Compound; Space group; System; Theory; Remark; Result
α-quartz SiO2; P3221; Ge on Si's site next to N on O's site, charge 0, spin 1/2, about C1 symmetry, nucleus: N with 1 Si at 1.71 Å and 1 Ge at 1.80 Å, part of the defect and with the most spin; HSE06; -; spin-up minus spin-down p occupation in the atom's PAW sphere 0.559 electrons
Co segregant at the O-terminated Cu(111)/SiO2(0001) coincidence interface (SiO2 as α-quartz); -; lowest-energy site, one solute atom per 0.66 nm², 4:1 surface unit cell match, twist angle 0°, SiO2 strain 2.8% and 2.8%; r2SCAN; an idealized interface, with no sites tried inside the SiO2; "r_min(Co–O) measured from the solute 1.80 Å; r_min(Co–Cu) measured from the solute 2.40 Å; Bader charge of solute Co 0.90 e; μ_Hirshfeld(Co solute) 2.05 μB; Voronoi volume VV of solute Co 13.3 Å^3"
low-density amorphous InGaZnO4 (5.24 g/cm³); -; "O atom (bonded to 1 In and 2 Zn; 3.70 Å from the defect) at an O vacancy (charge 0; the missing O was bonded to 1 In and 3 Zn; nearest metals Zn at 1.8 Å, In at 1.9 Å, Zn at 2.3 Å and Zn at 2.7 Å)"; HSE06 on r2SCAN geometries; "such values missed their lab check; a learned potential made the glass; the sign means little, as η is near 1"; ¹⁷O NMR quadrupolar coupling parameter C_Q 4.55 MHz
first intermediate in the aqueous cleavage of the Ge-O bond of GeF3-OSiH3 (a cluster model of SiGe's oxide) by HF; -; "3 further explicit waters, etchant at 1 mol/L, associative path; at this point: adduct"; B3LYP-D4/C-PCM; -; Ge–O distance to the leaving group 1.779 Å